Computed values

compound, system, functional, remark, NQCC C_Q for Ga-71 [MHz], quadrupolar asymmetry parameter ηQ
amorphous InGaZnO4 of low density (4.75 g/cm³), "Ga atom (bonded to 4 O; 3.95 Å from the defect) at an O vacancy holding two H (charge 0; as two H on metals; the missing O was bonded to 1 In, 1 Ga and 1 Zn; nearest metals Ga at 2.0 Å, Zn at 2.2 Å, In at 2.2 Å, Ga at 3.0 Å and Zn at 3.7 Å)", r²SCAN, "such values missed their lab check; a learned potential made the glass; the sign means little, as η is near 1", 9.0, 0.94